Computed values

R-3m CuAlO2(01-12) on I-42d CuAlTe2(110)
functional: r2SCAN+rVV10
ideal work of separation: 0.76 J/m2
minimum interfacial distance: 1.85 angstrom
interface dipole barrier: -1.07 eV

β-Mo2N (101)/fluorite CaF2 (111)
functional: r2SCAN+rVV10
remark: this method failed a lab check: work of separation
ideal work of separation: 0.78 J/m2

rhombohedral PdCoO2 (01-12)/tetragonal AlInAs2 (100) [zincblende (110)]
functional: r2SCAN+rVV10
remark: this method failed a lab check: work of separation
ideal work of separation: 1.84 J/m2

Fm-3m VN(100) on Pm-3m Cu3Au(100)
functional: r2SCAN+rVV10
ideal work of separation: 2.05 J/m2
minimum interfacial distance: 1.95 angstrom
contact potential difference Φ(film) − Φ(substrate): -0.99 eV

NaCl (110) with a Pb (111) overlayer
functional: r2SCAN+rVV10
remark: this method failed a lab check: a work of adhesion's change between two substrates
ideal work of separation: 0.28 J/m2
min(W_sep, 2γ_metal): 0.28 J/m2
θc: 113 degrees

zinc-blende ZnTe (110)/zinc-blende AlSb (110)
functional: r2SCAN+rVV10
work of separation W_sep: 1.18 J/m2
minimum distance across the interface: 2.60 angstrom
interface dipole potential step: -0.07 eV

D03 LaMg3 (111)/monoclinic Lu2SiO5 (11-1)
functional: r2SCAN+rVV10
remark: this method failed a lab check: work of separation
ideal work of separation: 1.40 J/m2

hexagonal MoN (11-20)/palmierite-type Ba3P2O8 (0001)
functional: r2SCAN+rVV10
remark: this method failed a lab check: work of separation
ideal work of separation: 1.29 J/m2

P6/mmm SrPd5(10-10) on R-3m B6O(10-11)
functional: r2SCAN+rVV10
remark: this method failed a lab check: work of separation
ideal work of separation: 2.95 J/m2

Pnma CaMnO3(010) on R-3c NaNO3(10-11)
functional: r2SCAN+rVV10
ideal work of separation: 0.75 J/m2
minimum interfacial distance: 1.98 angstrom
interface dipole barrier: 1.09 eV

tetragonal SrS2 (112)/orthorhombic InS (010)
functional: r2SCAN+rVV10
ideal work of separation: 0.72 J/m2
minimum interfacial distance: 2.55 angstrom
interface dipole barrier: -1.99 eV

C-ended W2C (110) with an Os (0001) overlayer
functional: r2SCAN+rVV10
ideal work of separation: 4.11 J/m2
min(W_sep, 2γ_metal): 4.11 J/m2
θc: 83 degrees
interface distance d_int: 1.66 angstrom